MN12-SX predicts that CsNaO8BrCl (R3m) has a calculated VBM–CBM gap of 6.07 eV. HSE06+D3(BJ) predicts that TiPt2S2Se4 (P3m1) (at 1 GPa) has a V/N of 18.8 Å3/atom. PBEsol predicts that Ta6CrOsRu4 (Immm) (on the lattice of V6CrOsRu4) has an electronic density of states near the Fermi level (within about 0.4 eV) of 0.685 states/eV per atom. GLLB-SC predicts that ordered Cd0.375Hg0.25Zn0.375S (P3m1) has a calculated lowest direct bandgap of 1.538 eV. HSE06+D3(BJ) gives C20H17N3O3 (P1) a calculated VBM–CBM gap of 4.10 eV. PBEsol predicts that Sc3GaAl3N7 (R3m) (-1% uniaxial strain along [1-100]) has a V/N of 9.7 Å3/atom. SevenNet-0 (machine-learned potential) predicts that Al2Ga3N3As2 (C2) (-1.5% biaxial strain in the (001) plane) has a strain energy of 2.281 meV per atom and an avg. in-plane stress (+ = tension) of -1.580 GPa. PET-OMat-S (machine-learned potential) predicts that Fe10MnCo (P-1) has a B_0 of 154 GPa. PET-OMAD-S+D3(BJ) (machine-learned potential) predicts that Mg3SSe2 (P3m1) has a lowest zone-center optical phonon frequency (negative if imaginary) of 25.03 cm⁻¹. r2SCAN+rVV10 gives Ba2LaAcO4Cl2 (Amm2) an electron effective mass m* of 0.58 m_0. PBEsol predicts that Mg3Y2Co2 (C2/m) (+1.5% biaxial strain in the (010) plane) has a V/N of 20.3 Å3/atom. PBEsol gives InAl2As3 (Imm2) (-1% uniaxial strain along [001]) a lowest zone-center optical phonon frequency (negative if imaginary) of 64.97 cm⁻¹. r2SCAN+D3(BJ) gives Bi4Zr3O12 (I4/mmm) a V/N of 14.1 Å3/atom. HSE06 predicts that CsCdCl2Br (P4/mmm) has a B_0 of 31 GPa. r2SCAN gives Sr2CaGa2As4 (C2/m) (-3.6% biaxial strain in the (001) plane, other dimensions held) a strain energy of 27.06 meV per atom and an avg. in-plane stress (+ = tension) of -5.046 GPa. HSE06 predicts that EuCo4P3 (P4/mmm) (+2% biaxial strain in the (001) plane) has a V/N of 13.8 Å3/atom. optPBE-vdW predicts that BaNi2Ga5 (Immm) has an E_form of -0.44 eV atom⁻¹. optB88-vdW predicts that NaLaHf2O6 (R3) has a calculated VBM–CBM gap of 3.98 eV. HSE06 predicts that PrAgAl3 (I4mm) (-0.75% biaxial strain in the (100) plane) has a net spin moment of 0.41 μB per atom. r2SCAN+D3(BJ) predicts that TiSn3S8 (P3m1) has a lattice constant a of 3.603 Å, a c lattice constant of 23.64 Å, a crystallographic density D_x of 4.127 g/cm^3 and a mean nearest-neighbour distance of 2.531 Å. r2SCAN predicts that Fe2Pt7 (Fmmm) has a B_0 of 245 GPa. rVV10 predicts that C18H12N2Se2 (P-1) has an electronic density of states near the Fermi level (within about 0.4 eV) of 0.059 states/eV per atom. optPBE-vdW gives ordered ZnSn0.5Si0.5Bi2 (I-4) an E_form of 0.14 eV atom⁻¹. r2SCAN predicts that V4Co5Sb5 (I-4) (remark: doubtful) has an electron effective mass m* of 1.20 m_0.